First-principles data

Formula & System & Theory & Average QTAIM atomic charge of La [e] & Average QTAIM atomic charge of Hf [e] & Average QTAIM atomic charge of Nb [e] & Average QTAIM atomic charge of O [e] \\
\hline
antipolar orthorhombic (Pbca) HfO₂ co-doped with 6.25 cat.% La and 6.25 cat.% Nb & 0% biaxial strain relative to the polar phase's (001) plane, lowest-energy orientation for this phase, one Hf₂₈La₂Nb₂O₆₄ SQS cell & r²SCAN+rVV10 & 2.15 & 2.73 & 2.88 & -1.35 \\